Simulation summary

formula; symmetry; system; functional; remark; result; experimental value
Au8 Rh1; I4/mmm; -; PBEsol; -; V/N 17 Å^3/atom; -
Rh3 W1 (100) surface; Pmmn; d_slab = 4.3 Å; PBEsol; -; workfunction 5.2 eV; -
Co1 Mn3; Fm-3m; -; PBEsol+DMFT; -; "largest long-lived d-shell local moment in the paramagnetic state 2.338 Bohr magnetons; largest instantaneous d-shell moment m_inst 2.892 Bohr magnetons"; -
Cd3 Mg2 Se5; Cm; Bi(Se) (site 1 of 5), 1 out of 15; HSE06; doubtful: a hybrid seldom loses a moment, so this one has probably kept a false state from its start; "calculated maximum gap around the Fermi energy 1.043 eV; calculated HOMO-LUMO gap 0.000 eV; M_tot per cell 0.000 Bohr magnetons; maximum spin magnetic moment on a single atom 0.000 Bohr magnetons"; -
C2 Cr3 Nb2; C2/m; -; PET-OMat-S (machine-learned potential); -; "Voigt–Reuss–Hill shear modulus 113.8 GPa; modulus of elasticity (Hill average) 299.4 GPa; maximum zone-centre vibrational frequency of the computational cell 538.9 cm-1; Hill-averaged Poisson ratio 0.316; speed of sound (longitudinal, polycrystalline) 7.363 km s⁻¹; aggregate shear-wave velocity VS 3.821 km s⁻¹"; -
Cd4 Mg1 S3 Se2; P1; V(Se)^{0} (next to 2 Cd and 2 Mg), 30-atom simulation cell, with respect to the elemental phases; r2SCAN; -; formation energy E_f 3.5 eV; -
Co1 Cu1 Sn4; P4/mmm; Fe(Cu), 1 out of 4; r2SCAN; -; "lattice parameter along the a axis 4.409 angstrom; c 6.225 angstrom; average nearest-neighbor distance at the 8-coordinate dopant site 2.661 angstrom; relative change in mean atomic volume -1.895 %"; -
Ga2 Ni1 Rh1 Sr1; I-4m2; -; PBEsol; -; "density of states N(E) averaged over approximately EF ± 0.2 eV 0.394 states/eV per atom; Voigt–Reuss–Hill shear modulus 40.94 GPa; modulus of elasticity (Hill average) 104.9 GPa; elastic stiffness coefficient c11 131.1 GPa; elastic stiffness coefficient c12 64.09 GPa; elastic stiffness coefficient c13 57.55 GPa"; -
C2 Cr2 Mo1 Nb1; P4mm; -; PBEsol; -; V/N 11 Å^3/atom; -
Al3 La2 Pt4 Sc1; P-4m2; V(Pt)^{0} (site 1 of 3), 30-atom simulation cell, with respect to the elemental phases; PET-OMAD-S (machine-learned potential); -; formation energy E_f 1.9 eV; -
F18 Ge2 Sn1 Sr3; R32; -; SevenNet-l3i5+D3(BJ) (machine-learned potential); -; "Voigt–Reuss–Hill shear modulus 8.08 GPa; modulus of elasticity (Hill average) 22.60 GPa; maximum zone-centre vibrational frequency of the computational cell 595.9 cm-1; ΔH_mix relative to SrSnF6 (P312) and SrGeF6 (P312) -0.532 meV/atom; Hill-averaged Poisson ratio 0.398; speed of sound (longitudinal, polycrystalline) 3.565 km s⁻¹"; -
GeNb2SiSb2; P-4m2; neutral Ge interstitial, 24-atom cell; r2SCAN; -; largest displacement of a host atom 2.058 angstrom; -
InAu2Bi; Pm; -; HSE06; -; density of states N(E) averaged over approximately EF ± 0.4 eV 0.335 states/eV per atom; -
Ag1 Ba1 Mg2 Zn1 (100) surface; I4mm; d_slab = 6.8 Å; HSE06; doubtful: it includes the strain energy of another functional's geometry; γ_surf 0.6 J/m^2; -
6H-SiC; P63mc; -; HSE06; -; "calculated maximum gap around the Fermi energy 2.953 eV; calculated HOMO-LUMO gap 2.953 eV"; band gap = 3.0 eV (6H, 298 K)
Ti2W2CrMoCo10; Imm2; -; TM; -; magnetization M 0.2 μ_B/atom; -